Computed values

polar orthorhombic (Pca21) ZrO2 with Y on 6.25% of the cation sites and compensating vacancies on 1.56% of the O sites, (111) film at 0% biaxial strain, one quasi-random Zr30Y2O63 cell, uniform polarization reversal through the tetragonal structure by DFT-LDA (remark: not checked against measurements) -> switching barrier 28.1 meV per formula unit, energy of the reversed state relative to the start, with the dopants left in place 12.9 meV per formula unit, spontaneous polarization (half the charge switched along c) 50.3 μC/cm²
3C-SiC (space group F4̄3m), point defect Cᵢ, 3C polytype, charge +1, spin 1/2, about D2 symmetry, nucleus: Si with 4 C at 1.87 to 1.90 Å, 3.08 Å from the atom with the most spin, mean of 4 alike by r²SCAN on HSE06 geometries (remark: the isotropic part lacks core polarization) -> isotropic ²⁹Si hyperfine coupling a -4.08 MHz, axial ²⁹Si hyperfine coupling b (A∥ = a + 2b) -0.42 MHz
zinc blende AlP, point defect C_P, q = -1, without phonon-carrier scattering by r²SCAN + T-matrix and Boltzmann transport (remark: this method missed its lab check on dopants that give free carriers; the defect's scattering is probably a little low) -> threshold defect concentration (lowering the lattice thermal conductivity at 300 K by 10%) 1.6e+19 cm⁻³, threshold defect concentration (lowering the lattice thermal conductivity at 300 K by 50%) 3e+20 cm⁻³
CoH* + * → Co* + H* on Si-terminated CoSi₂(111), with * a surface site by rev-vdW-DF2 (remark: this method missed its lab check) -> activation barrier from the adsorbed reactant 0.19 eV
an O vacancy in a stack of amorphous Al2O3 between TaN(001) electrodes with 4.8 more O per nm², 3.7 Å from the electrode's outer plane at interface 2, in the amorphous Al2O3, at a site bonded to 3 Al, 8.0×10¹³ per cm² by LAK (remark: one site in one model; includes a wider rearrangement of the stack; another form of the defect shifts it differently; only its sign was checked against measurements) -> shift of the electron barrier (positive if the effective work function rises) -0.52 eV
the gas-phase ligand exchange WOF4 + SiH2Cl2 → WOClF3 + SiH2ClF by CCSD(T)//ωB97X-D3(BJ) (remark: not checked against measurements; part of the path wasn't followed, so the barrier may be higher; its basis overbinds saddles with such heavy atoms, so the barrier is probably too low) -> activation enthalpy at 298 K (from separated reactants, singlet path) 47.3 kJ/mol
gas-phase dissociative ionization e⁻ + HfEt(NMe2)3 → Hf(NMe2)3⁺ + C2H5 + 2 e⁻ by B2GP-PLYP-D3(BJ)//ωB97X-D3(BJ) (remark: not checked against measurements) -> thermochemical threshold energy at 0 K 8.39 eV
amorphous indium gallium zinc oxide with an atomic ratio of In:Ga:Zn = 3:1:1, In atom (bonded to 6 O at 2.10 to 2.51 Å), defect-free quenched configuration #4 by r²SCAN (remark: such values missed their lab check, which had only other elements; a learned potential made the glass) -> quadrupole coupling C_Q of ¹¹⁵In 184 MHz, field-gradient asymmetry η 0.50
amorphous SiO2 with 4.1 OH per nm², C atom (in C8H20HfN2; bonded to 3 H and C; one of 4 alike) of the adsorbed product of the step O-H* + O-Hf(NEt2)3* → (O)2Hf(NEt2)2* + HNEt2 (earlier: Hf(NEt2)4 binds at O-H and loses NEt2 as HNEt2), coverage 0.69 per nm² by r²SCAN ΔSCF on r²SCAN+rVV10 geometries (remark: its lab check passed, but had no case like this; one small patch, and a learned potential made the glass; the surface is metastable, as it has a lower form; the product may have lower forms) -> core-level C 1s binding energy (from the vacuum level of the adsorbate-free surface, calibrated to one measured line) 289.62 eV
gas-phase bond fission of AlH(NH₃) yielding Al(NH₃) + H by B2GP-PLYP-D3(BJ)//ωB97X-D3(BJ) (remark: not checked against measurements; a structure keeps a stray imaginary mode) -> bond dissociation energy at 0 K 2.99 eV
unpassivated silicon (100) in the p(2×2) tilted-dimer structure, surface Si atom (bonded to 3 Si, and to Pt of the adsorbate; 0.3 Å below the adsorbate-free surface's top heavy atom) beside reacted Pt(MeCp)Me3 (split into C8H13Pt (on Si) and CH3 (on Si)), θ = 0.85 nm⁻² by r²SCAN on r²SCAN+rVV10 geometries (remark: other products may be lower) -> Bader charge of Si (ground state) 0.39 e, Bader charge of Si (with the core hole, counting its charge) -0.77 e
twin boundary on the (314̄3) plane of hcp Ti by r²SCAN + Landauer transport (remark: this method missed its lab check; may depend on the cell's size; its magnetic state is unsure) -> specific resistance of one spin channel alone (spin up) 6.43 fΩ m², specific resistance of one spin channel alone (spin down) 6.43 fΩ m²
a-HfO₂ slab with 6.7 surface OH per nm², H2O adsorbed on a full inhibitor layer of bis(dimethylamino)dimethylsilane (bound by SiMe2(NMe2)2 + H* → SiC4H12N* + C2H7N; 1.7 per nm²), 1.19 nm² supercell, gas pressure 10 Pa by transition-state theory on ωB97M-V//r²SCAN+rVV10 (remark: r2SCAN+rVV10 missed its lab check on layers' densities and losses; one patch of a glass that a learned potential made) -> log10 of the equilibrium fractional coverage by the intact molecule, ignoring reactions (250 °C) -6.4
gaseous WOS, name: oxosulfidotungsten by r²SCAN-D4//ωB97X-D3(BJ) (remark: not checked against measurements) -> anion vertical detachment energy 2.59 eV
amorphous indium gallium zinc oxide with an atomic ratio of In:Ga:Zn = 3:1:2, In atom (neighbours O at 2.07, 2.14, 2.28 and 2.29 Å; nearest metal In at 2.98 Å; 1.96 Å from the defect) with the most spin in its sphere at an O vacancy (charge +1; the missing O was bonded to 3 In and 1 Ga; nearest metals In at 2.0 Å, In at 2.2 Å, In at 2.3 Å, Ga at 2.9 Å and Zn at 3.2 Å) by LAK on r²SCAN geometries (remark: not checked against measurements; a learned potential made the glass; the isotropic part lacks core polarization; this form is never the stable one in HSE06) -> isotropic ¹¹⁵In hyperfine coupling 2553 MHz, principal ¹¹⁵In hyperfine value (smallest in size) 2479 MHz, principal ¹¹⁵In hyperfine value (middle in size) 2484 MHz, principal ¹¹⁵In hyperfine value (largest in size) 2697 MHz
a-Ga-Zn-O (cation ratio Ga:Zn = 5:1), nearest metal to an H on metal at an O vacancy holding two H (charge 0) by LAK ΔSCF on r²SCAN geometries (remark: not checked against measurements; a learned potential made the glass) -> core-level Ga 2p binding-energy shift (relative to its element's mean in the defect-free film, mean over 4 sites where that is Ga) -0.07 eV, core-level Ga 2p binding-energy shift (relative to its element's mean in the defect-free film, lowest of 4 sites where that is Ga) -0.30 eV, core-level Ga 2p binding-energy shift (relative to its element's mean in the defect-free film, highest of 4 sites where that is Ga) 0.13 eV, scatter (1σ) of the core-level Ga 2p binding-energy shift (over 4 sites where that is Ga) 0.22 eV
Cl vacancy in freestanding monolayer BiOCl by HSE -> most stable charge with Fermi level in mid gap 1 e, highest stable charge 1 e, lowest stable charge -1 e
gas-phase reaction Mn(SiH3)(CO)5 → Mn(SiH3)(CO)4 + CO by a collision-limit estimate on ωB97M-V//PBE0-D3(BJ) (remark: not checked against measurements) -> log10 of an upper bound on the high-pressure rate constant in s⁻¹ (200 °C) -1.0, log10 of an upper bound on the high-pressure rate constant in s⁻¹ (300 °C) 2.3, log10 of an upper bound on the high-pressure rate constant in s⁻¹ (400 °C) 4.6
amorphous indium gallium zinc oxide with an atomic ratio of In:Ga:Zn = 5:1:6, Zn atom (neighbours O at 1.98, 2.02 and 2.05 Å; H at 1.89 Å; nearest metal Zn at 2.82 Å; 1.89 Å from the defect) at an O vacancy holding two H (charge +1; as two H on metals; the missing O was bonded to 4 Zn; nearest metals Zn at 1.8 Å, Zn at 1.9 Å, Zn at 1.9 Å, Zn at 2.1 Å and Ga at 3.5 Å) by HSE06 on r²SCAN geometries (remark: a learned potential made the glass; the structure isn't a minimum in HSE06; this form is never the stable one in HSE06) -> net s spin on the atom (in its PAW sphere) -0.002 electrons, net p spin on the atom (in its PAW sphere) 0.010 electrons, net d spin on the atom (in its PAW sphere) 0.016 electrons
amorphous InGaZnO₄ with a low mass density of 4.75 g cm⁻³, O atom (bonded to 1 In and 2 Ga; 2.02 Å from the defect) at an O vacancy (charge +2; the missing O was bonded to 1 In and 2 Ga; nearest metals In at 2.0 Å, Ga at 2.7 Å, Ga at 3.0 Å, Ga at 3.2 Å and Ga at 3.7 Å) by LAK on r²SCAN geometries (remark: such values missed their lab check; a learned potential made the glass; includes a lasting rearrangement of the glass) -> quadrupole coupling C_Q of ¹⁷O 5.33 MHz
rutile GeO₂, point defect In_Ge, charge state -1, free-carrier scattering neglected, defect concentration 1 × 10²⁰ cm⁻³ by r²SCAN + T-matrix and Boltzmann transport (remark: this method missed its lab check on dopants that give free carriers; the defect's scattering is probably a little low) -> mean phonon-defect scattering rate (1.5 THz) 0.38 ns⁻¹, mean phonon-defect scattering rate (2 THz) 1.4 ns⁻¹, mean phonon-defect scattering rate (3 THz) 51 ns⁻¹, mean phonon-defect scattering rate (4 THz) 84 ns⁻¹, mean phonon-defect scattering rate (6 THz) 70 ns⁻¹, mean phonon-defect scattering rate (8 THz) 91 ns⁻¹
electron-impact ion-pair formation from gas-phase TiF₂(OH) giving TiF(OH)⁺ and F⁻ by CCSD(T)//ωB97X-D3(BJ) (remark: not checked against measurements) -> thermochemical threshold energy at 0 K 10.45 eV
gaseous GaFI, name: fluoroiodogallium by ωB97X-D3(BJ) -> Ga-F distance 1.765 Å, Ga-I distance 2.495 Å, F-Ga-I angle 118 degrees
pristine Cu(111) compared to a-Al₂O₃ with a surface OH density of 7.2 per nm², initial uptake of HfCl4 after the inhibitor bis(dimethylamino)dimethylsilane (100 Pa; a full layer wherever it stays), p_precursor = 10 Pa by transition-state theory on r²SCAN+rVV10 (no better than guessing on published processes) (remark: this method missed its lab check on sticking probabilities; first steps on ideal surfaces, not a film's selectivity; one patch of a glass that a learned potential made; the limits are for a further step that takes 1 s or no time; the slab has a lower form; this approach missed its lab check on selectivity) -> lower limit of log10 of the uptake rate on Cu(111) over that on Al2O3 (150 °C) -3.0, upper limit of log10 of the uptake rate on Cu(111) over that on Al2O3 (150 °C) 2.4
surface reaction Zn(C₂H₅)₂F_ads → Zn(C₂H₅)F_ads + C₂H₅_ads over Mo(110) by RPBE//rev-vdW-DF2 (remark: this method puts whole depositions too far uphill; a bond is so stretched that an adsorbate may be little more than its pieces) -> reaction energy (each species adsorbed separately) -0.33 eV
gaseous SiMe3F⁺, doublet, cation of: fluorotrimethylsilane by ωB97X-D3(BJ) -> largest C-Si-F angle 114 degrees
reaction Al(CH3CH(CH2)CH3)2(iPr-amd)* → Al(CH3CH(CH2)CH3)(iPr-amd)* + CH3CH(CH2)CH3* on Al/Ni-terminated NiAl(110), iPr-amd: N,N'-diisopropylacetamidinate by harmonic transition-state theory on r²SCAN+rVV10//rev-vdW-DF2 (remark: the same calculation in rev-vdW-DF2 missed its lab check on barriers) -> log10 of the forward rate constant in s⁻¹ (200 °C) 1.2, log10 of the forward rate constant in s⁻¹ (300 °C) 3.0, log10 of the forward rate constant in s⁻¹ (400 °C) 4.3, log10 of the backward rate constant in s⁻¹ (300 °C, per site at unit coverages) -1.2, log10 of the reaction probability per collision from the gas (300 °C) -6.0
bare Ru(0001), adsorbed product of the step MoCl5 → MoCl4* + Cl*, coverage 0.99 per nm² by r²SCAN on r²SCAN+rVV10 geometries (remark: the product may have lower forms) -> work function with the adsorbate 4.78 eV
Ge in place of one Cu atom 1.0 Å below the Al-terminated θ-CuAl2(001) surface, Ge relaxes off the site by rev-vdW-DF2 (remark: this method missed its lab check on pure metals) -> substitution energy (Ge taken from solid Ge, Cu returned to solid Cu) 0.48 eV, segregation energy (from the like site 3.5 Å deep, negative if this site is favored) -0.73 eV
uncovered Pd(111) surface, etch step CH3Cl(g) → CH3 (on 1 Pd) + Cl (on 3 Pd) (CH3Cl breaking its C-Cl bond), 1.05 nm² slab cell by r²SCAN+rVV10 (remark: not checked against measurements; r2SCAN+rVV10's magnetism here may be an artefact) -> adsorption energy before reaction (negative if bound) -0.67 eV, reaction energy (from the separated reactants to the product) -1.58 eV
a-Al₂O₃ slab with 7.2 surface OH per nm², reaction O-H* + Si2H6 → O-SiH2(SiH3)* + H2, in-plane cell area 1.11 nm² by rev-vdW-DF2//r²SCAN+rVV10 (remark: r2SCAN+rVV10 missed its lab check on barriers; includes a surface proton's move; one patch of a glass that a learned potential made; the slab has a lower form) -> activation barrier (from the adsorbed state) 1.00 eV
H-occupied O vacancy in amorphous Ga-Zn oxide with Ga:Zn = 2:1 by HSE06 (relaxed in HSE06) (remark: a learned potential made the glass; not checked against measurements; the RPA puts such levels lower in energy; some of its traps are shallow in r2SCAN, and may ionise in a larger cell) -> standard deviation over sites of the transition level (+1/-1) 0.27 eV, standard deviation over sites of the transition level (+1/-1, after any downhill hop at each charge) 0.25 eV